DFT results

| crystal | symmetry | method | result |
|---|---|---|---|
| LiSrSb | Pnma | r2SCAN+rVV10 | magnetization M 0.00 Bohr magnetons per atom |
| SrLaBiZnO6 | P21 | r2SCAN meta-GGA | ρ 7.29 g/cm^3; energy relative to competing phases 17 meV/atom; atomization energy per atom 4.93 eV per atom |